Calculated properties

[HSE06 on r²SCAN geometries] amorphous gallium zinc oxide with an atomic Ga:Zn ratio of 1:5, O atom (bonded to 1 Ga and 2 Zn; 3.50 Å from the defect) at an O vacancy (charge +2; the missing O was bonded to 2 Ga and 1 Zn; nearest metals Ga at 2.1 Å, Zn at 2.6 Å, Zn at 3.0 Å, Ga at 3.3 Å and Zn at 3.4 Å) (remark: such values missed their lab check; a learned potential made the glass): ¹⁷O QCC (C_Q) = 5.68 MHz